Calculated properties

Crystal & System & Theory & Remark & Decadic logarithm of the complexation constant at 25 °C & Standard reaction Gibbs energy at 25 °C [kJ mol⁻¹] \\
\hline
[Fe(H2O)6]³⁺ + C6H15NO3 ⇌ [Fe(C6H15NO3)(H2O)5]³⁺ + H2O in water & ligand, in any protonation state: triethanolamine & ωB97M-V/SMD//B3LYP-D4 with no outer waters & this method missed its lab check; the method's mean absolute error on like measurements is 9.3 log units & 19.5 & -111.4 \\